1. Pt3TaTi4 (space group Cmmm): HSE06 density of states within about 0.4 eV of the Fermi level 0.696 states/eV per atom
2. Cu7LaO12 (space group Im-3), Cu-site Cd (CdCu) (6-fold site), 1 out of 14: optPBE-vdW density of states within about 0.4 eV of the Fermi level 0.448 states/eV per atom
3. AgCu4In (space group F-43m), neutral Ag vacancy defect (VAg), calculated in a cell of 24 atoms: LDA density of states within about 0.4 eV of the Fermi level 0.352 states/eV per atom
4. LaMgSn2 (space group I-42m), Mg-site Au (AuMg), 1 out of 8: PBEsol density of states within about 0.4 eV of the Fermi level 0.359 states/eV per atom
5. SrMg6Au4 (space group P-6m2), neutral Mg-on-Au antisite (9-fold site), 33-atom cell: r²SCAN+SOC density of states within about 0.4 eV of the Fermi level 0.419 states/eV per atom
6. BaSi2 (space group P6/mmm), Cr substituting for Si, 1 in 24: PBEsol+SOC density of states within about 0.4 eV of the Fermi level 0.511 states/eV per atom, net spin moment of the cell 3.665 μB, largest spin moment on one atom 3.443 μB, largest orbital moment on one atom, in size 0.018 μB
7. Ca3MgAg2 (space group P4/mmm), neutral Mg vacancy, 24-atom cell: PBEsol density of states within about 0.4 eV of the Fermi level 0.704 states/eV per atom
8. Pt2Si3Ti3 (space group Cmcm): PBEsol density of states within about 0.4 eV of the Fermi level 0.593 states/eV per atom